First-principles data

Calculations on La1 Li1 P2 Pb1 (space group #47) with PET-OMAD-S (machine-learned potential) yield a lowest optical phonon at the zone centre (negative if imaginary) of -54.36 cm⁻¹.